Simulation summary

At the HSE06 level, a 2D slab of Bi2SeTe2 shows a calculated Eg^dir of 1.704 eV.

According to SevenNet-0 (machine-learned potential), trigonal intermetallic MnFe2Co (#156) (remark: without LO-TO splitting) has a maximum zone-center phonon frequency (no LO-TO splitting) of 370 cm-1.

At the PBE level, monoclinic AsIn3P2 (#8) shows a mean atomic volume of 27.8 Å³/atom.

According to GFN1-xTB (tight binding), PbGe5C6 (P3m1) has a ΘD (elastic) of 525.2 K.